First-principles data

We ran RPBE ΔSCF on r2SCAN+rVV10 geometries on a surface Mo atom (bonded to 10 Mo, and to 2 C of the adsorbate; 0.2 Å above the adsorbate-free surface's top heavy atom; one of 2 alike) beside intact adsorbed tricarbonyl(2,3-dimethylbutadiene)ruthenium on bare Mo(110) (coverage 0.89 per nm²) (remark: its lab check passed, but had no case like this; at best metastable, as a reacted form is lower) and found that its Mo 3d5/2 binding energy (referenced to the Fermi level, calibrated to one measured line) is 227.90 eV and its binding energy offset of the molybdenum 3d5/2 photoemission peak from the substrate's own peak is 0.00 eV.